Simulation summary

Within r2SCAN, for the best-conducting or the mean polarisation, rocksalt HfN is found to have a lowest plasmon energy (best-conducting or mean polarization) of 3.57 eV.